transition-state theory on optB88-vdW//r²SCAN+rVV10 predicts that the reaction N-H* + HfCl4 → N-HfCl3* + HCl on θ-TaN(0001), with a full layer of NH in the places of the next N (supercell area 0.89 nm², p_gas = 10 Pa) (remark: r2SCAN+rVV10 missed its lab check on sticking probabilities; its electronic state is in doubt) has a log10 of the site-normalised net rate (s⁻¹) at 150 °C, parallel reactions not considered of 4.2, a log10 of the site-normalised net rate (s⁻¹) at 250 °C, parallel reactions not considered of 4.1, a log10 of the site-normalised net rate (s⁻¹) at 350 °C, parallel reactions not considered of 4.1 and a log10 of the site-normalised net rate (s⁻¹) at 450 °C, parallel reactions not considered of 4.0.
transition-state theory on r²SCAN+rVV10 predicts that the reaction HfCp(NMe2)3 → Hf(C5H5)(NMe2)2* + NMe2* (HfCp(NMe2)3 = (cyclopentadienyl)tris(dimethylamido)hafnium) at a full inhibitor layer of 1,2,4-triazole (bound by triazole → C2H2N3* + ½ H2; 5.4 per nm²) on bare Cu(111) (1.48 nm² cell, gas at 10 Pa) (remark: not checked against measurements; a lower path may exist; an unconfirmed saddle; the inhibitors move aside, over an unknown barrier; with estimated vibrations) has a log10 of the site-normalised net rate (s⁻¹) at 150 °C, parallel reactions not considered of -19.7, a log10 of the site-normalised net rate (s⁻¹) at 250 °C, parallel reactions not considered of -16.2 and a log10 of the site-normalised net rate (s⁻¹) at 350 °C, parallel reactions not considered of -14.4.